Calculated properties

| compound | symmetry | method | mean atomic volume [Å³ per atom] |
|---|---|---|---|
| Sr2Bi2O5 | Pnma | LAK | 20 |